First-principles data

orthorhombic Pt2Ag3 intermetallic (space group Immm) / DFT (r2SCAN) (remark: without LO-TO splitting) / top optical phonon 170 cm-1
tetragonal cadmium tin nitride CdSnN2 (space group I-42d) / PET-MAD-S 1.6 (machine-learned potential) (remark: without LO-TO splitting) / top optical phonon 660 cm-1
Ge5SSe3Te (space group R3m) / PET-OMat-S (machine-learned potential) (remark: without LO-TO splitting) / top optical phonon 244 cm-1
orthorhombic Y2Pt2Ni intermetallic (space group Immm) / DFT-PBEsol (remark: without LO-TO splitting) / top optical phonon 238 cm-1
InGa2Al2As5 (space group Imm2) / DFT (r2SCAN) (remark: without LO-TO splitting) / top optical phonon 359 cm-1
orthorhombic IrNiGeSi (space group Pmn21) / DFT-PBEsol (remark: without LO-TO splitting) / top optical phonon 458 cm-1
rhombohedral magnesium zinc oxide Mg3Zn4O7 (space group R3m) / rigid-ion Morse (force field) (remark: without LO-TO splitting) / top optical phonon 715 cm-1
monoclinic In2BNAs2 (space group Cm), in the In2BNP2 lattice / PET-OMat-S (machine-learned potential) (remark: without LO-TO splitting) / top optical phonon 997 cm-1